formula, space group, theory, result
Ga2AgCuS2Se2, #1, PBEsol, incompressibility 72 GPa
LaAlB2O6, R-3, r2SCAN, length of lattice vector a 4.804 Å; unit-cell edge length c 15.83 Å; crystal density 4.464 g/cc; average nearest-neighbor distance ⟨dNN⟩ 1.537 Å